Computed values

When a neutral platinum vacancy defect (VPt) (next to 3 Co, 4 Fe, 1 Ni and 4 Pt) in monoclinic Fe₃Co₂Pt₃Ni₄ (Pm) (24-atom cell) is calculated with hybrid DFT (HSE06) (remark: doubtful: the cells may be in different spin or electronic states, so their differences needn't come from the stated change), the total spin magnetic moment of the cell is 36.95 μ_B.